First-principles data

The reaction O-H* + HfCl4 → O-HfCl3* + HCl on amorphous SiO₂ surface bearing 4.1 OH groups per nm² (1.45 nm² surface unit cell) was studied in HSE06-D3(BJ)//r2SCAN+rVV10 (remark: r2SCAN+rVV10 missed its lab check on barriers; one patch of a glass that a learned potential made; the slab has a lower form), where its transition-state energy relative to the adsorbed state equals 0.63 eV and its TS energy relative to separated reactants equals -0.73 eV.

The reaction Cl* + H* → HCl(g) (recombinative desorption) at neighbouring atoms of two dimers in one row (Si-Cl and Si-H) on otherwise clean Si(001)-2×1, strained by −3.0% in its plane (2.22 nm² cell) was studied in rev-vdW-DF2//r2SCAN+rVV10 (remark: r2SCAN+rVV10 missed its lab check on barriers; a state with two lone dangling bonds may have a lower, spin-polarized form; no saddle was found), where its activation energy Ea equals 2.19 eV.

The etch step (*Ge)GeF3 + HF(g) + H2O(g) → *GeH + GeF4(g) + H2O(g) (HF breaking the last Ge-Ge back bond, with H2O as the proton's relay; once the site has reacted with 2 HF) on Si₀.₅Ge₀.₅(100)-(2×1) slab with every dimer atom bonded to a single H (surface unit cell of 1.22 nm²) was studied in HSE06-D3(BJ)//r2SCAN+rVV10 (remark: r2SCAN+rVV10 missed its lab check on barriers; one random arrangement of the alloy), where its intrinsic barrier from the adsorbed state equals 2.28 eV, its TS energy relative to separated reactants equals 1.39 eV and its reverse barrier height referenced to the adsorbed products equals 0.93 eV.

The reaction N-H* + Hf(NEtMe)4 → N-Hf(NEtMe)3* + HNEtMe (Hf(NEtMe)4 = tetrakis(ethylmethylamido)hafnium) on NH₂/NH-terminated amorphous Si₃N₄ (4.3 NH₂/nm², 4.3 NH/nm²) (2.33 nm² surface unit cell) was studied in rev-vdW-DF2//r2SCAN+rVV10 (remark: r2SCAN+rVV10 missed its lab check on barriers; its edge-sharing tetrahedra may be unusually reactive; one patch of a glass that a learned potential made; the slab has a lower form), where its transition-state energy relative to the adsorbed state equals 0.40 eV and its TS energy relative to separated reactants equals -0.58 eV.

The reaction pyridine → C5H4N* + H* (by C-H scission, with the H going to the surface's N) on clean TiN(100) (1.16 nm² surface unit cell) was studied in optB88-vdW//r2SCAN+rVV10 (remark: r2SCAN+rVV10 missed its lab check on barriers; its electronic state is in doubt), where its transition-state energy relative to the adsorbed state equals 1.23 eV and its TS energy relative to separated reactants equals 0.16 eV.

Within optB88-vdW//r2SCAN+rVV10, the reaction Ru(cymene)(chd) → Ru(cymene)* + chd (Ru(cymene)(chd) = (1,3-cyclohexadiene)(p-cymene)ruthenium) on amorphous Al₂O₃ surface bearing 7.2 OH groups per nm² (1.11 nm² surface unit cell) (remark: r2SCAN+rVV10 missed its lab check on barriers; a lower path may exist; crowded by its periodic images; includes a surface proton's move; one patch of a glass that a learned potential made; the products lie above the transition state; the saddle may be that of another motion; the slab has a lower form) is found to have a transition-state energy relative to the adsorbed state of 1.35 eV.

Within r2SCAN+rVV10, the reaction SiMe2(NMe2)2 → SiMe2(NMe2)* + NMe2* (SiMe2(NMe2)2 = bis(dimethylamino)dimethylsilane) on bare W(110) (1.13 nm² cell) (remark: this method missed its lab check on barriers; crowded by its periodic images) is found to have a transition-state energy relative to the adsorbed state of 0.18 eV and a TS energy relative to separated reactants of -1.76 eV.

Within r2SCAN+rVV10, the reaction O-H* + Hf(MeCp)2Me2 → O-Hf(MeCp)2Me* + CH4 (Hf(MeCp)2Me2 = dimethylbis(methylcyclopentadienyl)hafnium) at a full inhibitor layer of bis(dimethylamino)dimethylsilane (bound by SiMe2(NMe2)2 + H* → SiC4H12N* + C2H7N; 1.7 per nm²) on amorphous HfO2 with 6.7 OH per nm² (1.19 nm² cell) (remark: not checked against measurements; crowded by its periodic images; one patch of a glass that a learned potential made) is found to have a transition-state energy relative to the adsorbed state of 1.69 eV.